DFT results

We ran TASK on In vacancy with 2 added H atoms near the amorphous HfO2/amorphous In2O3 interface (distance from interface 1 into the amorphous In2O3: 0.8 Å) (remark: one site in one model; the glass itself may hold the carrier; includes a wider rearrangement of the stack; involves a charge at which the stack's own anions bond to each other; the same calculation in HSE06 missed its lab check) and found that its trap energy ET − EV for the +4/+3 transition, with respect to the a-In2O3 valence band is 0.28 eV and its trap energy ET − EV for the +3/0 transition, with respect to the a-In2O3 valence band is 0.07 eV.